Computed values

formula, space group, system, theory, remark, result, measured
SrIrIn4, Pmma, "substitutional lead on the indium site (next to 2 Ir), site fraction 1/16", HSE, doubtful: it includes the strain energy of another functional's geometry, energy of substitution 0.79 eV, -
In3Al4P6As, Cm, "neutral phosphorus-site vacancy (site 1 of 6), 42-atom supercell, referenced to the pure elements", SevenNet-0 (machine-learned potential), -, formation energy 2.43 eV, -
δ-AuSn, P63/mmc, -, M06-SX, -, N(E) within ~0.4 eV of EF 0.286 states/eV per atom, -
2H-molybdenum diselenide, -, "substitutional calcium on the molybdenum site, Ca doping level: 25%", r²SCAN+D3(BJ), -, a-axis lattice constant 3.333 Å; c-axis length 13.50 Å; avg. dopant–NN distance (6 neighbors) 2.873 Å; change in average atomic volume 5.691 %, -
(10-10)-oriented NiCuSb2 surface, P-3m1, film 10.5 angstroms in thickness, DFT-LDA, -, vacuum work function 4.65 eV, -
Ca3Pt6PdB2, C2/m, "substitutional aluminum on the platinum site, site fraction 1/18", GGA-PBEsol, -, energy of substitution 0.43 eV, -
cobalt monosilicide (CoSi), Pnma, "(100) surface, film 7.9 angstroms in thickness", rMS-RPBEl, -, vacuum work function 4.80 eV, CoSi (P213): work function 4.87 eV (polycrystal)
K4CdBi2, R-3m, "(11-20) surface, 15.2 Å film", N12-SX, -, calculated Eg 0.66 eV, -
trirutile WV2O6, -, "substitutional arsenic on the vanadium site, site fraction 1/8", r²SCAN+D3(BJ)-ATM, -, N(E) within ~0.4 eV of EF 0.279 states/eV per atom; spin polarisation near the Fermi level 98.93 %; net spin magnetic moment per cell 14 μB; largest local magnetic moment (spin contribution) 1.687 μB, -
Ta4C2SbAs, P-6m2, -, r²SCAN, -, a-axis lattice constant 3.349 Å; c-axis length 12.34 Å, -
MoCoPt14, P4/mmm, "neutral cobalt on the platinum site (site 1 of 5), simulation box of 32 atoms", GGA-PBEsol, -, N(E) within ~0.4 eV of EF 1.212 states/eV per atom; spin polarisation near the Fermi level -18.60 %; net spin magnetic moment per cell 9.702 μB; largest local magnetic moment (spin contribution) 2.119 μB, -
cubic niobium-tin, -, "substitutional beryllium on the tin site, site fraction 1/8", r²SCAN, -, N(E) within ~0.4 eV of EF 1.094 states/eV per atom, -